{"formula": "model B of the Si(001)–SiO2 interface at a strain of -0.1% with one silicon atom moving along the O–Si⁴⁺–O unit around site 1 (Si–O–Si = 123° and 150°)", "xc": "PET-MAD (a learned potential)", "energy of formation relative to the atom in the silicon crystal [eV]": 3.86, "reaction energy of the hop [eV]": -1.26}